formula, space group, case, method, remark, result, experiment
Ba2AuCu, -, "(11-20) film, about 9 Å thick, with Li for the outermost Au", GGA-PBEsol, -, mean NN distance 2.877 Å; distance between the outermost atomic planes 7.681 Å; distance from a substituted site to the nearest host atom in the film 2.542 Å, -
PdAl4Si, R-3m, "Ge substituting for Al (4-fold site), 1 in 16", DFT-LDA, doubtful: it includes the strain energy of another functional's geometry, substitution energy 0.29 eV, -
SrN6, Fddd, "neutral N monovacancy (3-fold site), 56-atom supercell", r2SCAN meta-GGA, -, net spin magnetization integrated over the cell 1 μB; maximum site-projected spin moment 0.178 μB, -
BaCaSbBr, R-3m, "neutral Sb interstitial, 32-atom cell", r2SCAN meta-GGA, -, computed largest energy gap near the Fermi level 0.743 eV; computed energy of the lowest unoccupied state relative to the highest occupied state 0.000 eV, -
ordered Mg0.2Hg0.8Se0.6S0.2Te0.2, C2221, -, r2SCAN meta-GGA, -, formation energy referenced to the I-4m2 phases of MgHg4S4Te and MgHg4Se4Te -10.06 meV per atom, -
U2N2Te, I4/mmm, "(101) surface, slab thickness = 7.3 Å", r2SCAN meta-GGA, -, electronic density of states near the Fermi level (within about 0.2 eV) 0.540 states/eV per atom; electron spin polarization in an energy window around EF 100 %; maximum site-projected spin moment 1.706 μB, -
Pb5Se3Te2, Immm, "(010) surface, 12.5 Å film", HISS+SOC, -, computed band gap 0.71 eV, -
InCa3N3, Cmcm, "(001) surface, slab thickness = 5.0 Å", vdW-DF-C09, -, computed band gap 0.68 eV, -
Ni2Pd8Fe, C2/m, -, GGA-PBEsol, -, mean atomic volume 13.7 Å3/atom, -
Ag3Ca4Ge, R-3m, "neutral Ge antisite on the Ca site (8-fold site), relative to the pure elements, supercell of 32 atoms", HSE06 hybrid DFT, doubtful: it includes the strain energy of another functional's geometry, formation energy 1.15 eV, -
Cu2NiCo3, P-6m2, -, HISS, "doubtful: the cells may be in different spin or electronic states, so their differences needn't come from the stated change", electronic density of states near the Fermi level (within about 0.2 eV) 0.349 states/eV per atom; electron spin polarization in an energy window around EF -42.93 %, -
Ba2GeO2S2, P21/m, "(010) surface, slab thickness = 9.2 Å", HSE06 hybrid DFT, -, electron affinity (EA) 2.11 eV, -
Zr3AgZn2, P4/mmm, "neutral Ag-on-Zr antisite (13-fold site), 24-atom cell, from the pure elements", HSE06 hybrid DFT, doubtful: it includes the strain energy of another functional's geometry, formation energy 0.55 eV, -
AuRbCsCl, R3m, -, PET-OMAD-S (machine-learned potential), -, second-order elastic constant C44 9.32 GPa; νH 0.307; aggregate compressional wave velocity VP 2.080 km s⁻¹; polycrystalline shear wave velocity 1.097 km s⁻¹; Debye temperature from elastic wave velocities 106.6 K, -
Ti4C3Bi, R-3m, "(11-20) surface, 6.3 Å film", r2SCAN meta-GGA, -, computed band gap 0.00 eV, -
nickel monoselenide, R-3m, "sheet, N = 4 layers", PBEsol+DMFT, -, largest screened d-shell local moment in the paramagnetic phase 0.104 μB; instantaneous d-shell moment (maximum over sites) 1.073 μB; quasiparticle mass renormalization 1.344, -
Ti2TaNbC3, R3m, "(11-20) surface, 6.2 Å film", r²SCAN+SOC, doubtful: it includes the strain energy of another functional's geometry, surface formation energy 3.33 J/m2, -
Ga2In3Mg4, C2/m, "neutral Mg antisite on the In site (next to 4 In and 8 Mg), relative to the pure elements, supercell of 36 atoms", r2SCAN meta-GGA, -, formation energy 0.20 eV, -
VTa2TiSi8, C2, "neutral Si monovacancy (next to 2 Si, 4 Ta and 2 Ti), relative to the pure elements, supercell of 36 atoms", HSE06 hybrid DFT, doubtful: it includes the strain energy of another functional's geometry, formation energy -0.45 eV, -
chalcopyrite CGSe, I-42d, -, r2SCAN meta-GGA, -, second-order elastic constant C44 43.92 GPa; νH 0.300; aggregate compressional wave velocity VP 4.529 km s⁻¹; polycrystalline shear wave velocity 2.419 km s⁻¹; Debye temperature from elastic wave velocities 287.8 K, Debye temperature = 275 K (chalcopyrite)
ScYCS, R3m, "(11-20) surface, slab thickness = 3.6 Å", HSE06 hybrid DFT, -, electron affinity (EA) 1.87 eV, -
InTi2Hf, P4/mmm, -, OFR2, -, electronic density of states near the Fermi level (within about 0.4 eV) 1.192 states/eV per atom, -
Nb2Ba2O7, P21, "substitutional Sc impurity at the Ba site (12-fold site), sublattice concentration 1/8", r2SCAN meta-GGA, -, lattice constant a 3.998 Å; b lattice parameter 6.032 Å; cell parameter along the c axis 13.90 Å; change in cell volume per atom 0.475 %, -
CuPdZrMg, F-43m, -, EAM (force field), without LO-TO splitting, highest Γ-point phonon frequency 310 cm⁻¹, -
A15 elemental chromium, -, "substitutional Al impurity (12-fold site), sublattice concentration 1/32", GGA-PBEsol, -, substitution energy -0.04 eV, -
Ga2FeY8, C2/m, -, GGA-PBEsol, -, mean atomic volume 25.1 Å3/atom, -
GaZnAgSe3, Cm, "neutral Zn antisite on the Ga site, relative to the pure elements, supercell of 36 atoms", HSE06 hybrid DFT, doubtful: it includes the strain energy of another functional's geometry, formation energy 0.66 eV, -
ordered In0.4Al0.6P0.8Sb0.2, R3m, -, LAK, -, hole eff. mass (directional harmonic avg.) 0.297 m_0, -
Al4CoRhRu2, R3m, -, SevenNet-0 (machine-learned potential), -, bulk modulus 185 GPa, -
Cd2RaAs2, P-3m1, -, r²SCAN+rVV10, -, hole eff. mass (directional harmonic avg.) 0.101 m_0, -
lithium metastannate, Cmc21, "(100) surface, slab thickness = 10.1 Å", r²SCAN+rVV10, doubtful: it includes the strain energy of another functional's geometry, surface formation energy 0.80 J/m2, -
SrSiO3, Pm-3m, "Nb substituting for Si, 7.14% Nb", HSE06 hybrid DFT, -, computed largest energy gap near the Fermi level 2.796 eV; computed energy of the lowest unoccupied state relative to the highest occupied state 1.799 eV; net spin magnetization integrated over the cell 1 μB; maximum site-projected spin moment 0.740 μB, -